Simulation summary

DFT (PBEsol) run on trigonal In₂AlN₃ [P3m1, #156] finished: directional harmonic mean hole mass ⟨1/mh*⟩⁻¹ = 0.224 mₑ
DFT (r2SCAN) run on tetragonal WRu₂Ni₃Al₄ [P4mm, #99], uniaxial strain ε = +1% along [110] finished: average transverse strain = -0.254 %